Simulation summary

[SCC-DFTB+LJ (tight binding)] C34H22S4 in C2/m, monoclinic, at 1 GPa (remark: doubtful): reciprocal of the direction-averaged inverse hole effective mass = 3.034 m_0
[r2SCAN meta-GGA] ordered Sr0.5Ca0.5SnO3 in P4/mmm, tetragonal (remark: doubtful): reciprocal of the direction-averaged inverse hole effective mass = 1.035 m_0
[DFT (PBEsol)] MgZn5Se2Te4 in P3m1, trigonal, +1.2% isotropic strain within the (0001) plane: reciprocal of the direction-averaged inverse hole effective mass = 0.280 m_0, energy relative to the unstrained structure = 2.185 meV per atom, average in-plane normal stress (+ tensile, − compressive) = 1.146 GPa
[HSEsol] CaSb4 in P2_1/c, monoclinic (remark: doubtful): reciprocal of the direction-averaged inverse hole effective mass = 0.474 m_0
[DFT (PBEsol)] SrTaNO2 in Pmc2_1, orthorhombic, uniaxial strain ε = -2% along [010] (remark: doubtful): reciprocal of the direction-averaged inverse hole effective mass = 0.759 m_0
[rVV10] SrPtCl6 in R-3m, rhombohedral (remark: doubtful): reciprocal of the direction-averaged inverse hole effective mass = 1.618 m_0
[HSE06 hybrid DFT] SiO2 in P6_322, hexagonal (remark: doubtful): reciprocal of the direction-averaged inverse hole effective mass = 1.592 m_0
[DFT (PBEsol)] CaZn2O3 in P3m1, trigonal (remark: doubtful): reciprocal of the direction-averaged inverse hole effective mass = 1.175 m_0
[DFT (PBEsol)] FrCs2Ag3Sb2 in R-3m, rhombohedral: reciprocal of the direction-averaged inverse hole effective mass = 0.636 m_0, modulus of rigidity (Hill average) = 7.45 GPa, Hill-averaged Young's modulus = 19.67 GPa, elastic stiffness c11 = 27.91 GPa, elastic stiffness c12 = 11.38 GPa
[DFT-LDA] CsAlS2 in C2/c, monoclinic, -2.25% strain along the [010] axis, no transverse cell relaxation: reciprocal of the direction-averaged inverse hole effective mass = 1.880 m_0
[r2SCAN+D4] C4H6O2Te2 in P-1: reciprocal of the direction-averaged inverse hole effective mass = 1.480 m_0
[DFT (PBEsol)] InAlS3 in P63/mmc: reciprocal of the direction-averaged inverse hole effective mass = 0.778 m_0, modulus of rigidity (Hill average) = 32.57 GPa, Hill-averaged Young's modulus = 86.67 GPa, elastic stiffness c11 = 121.8 GPa, elastic stiffness c12 = 84.30 GPa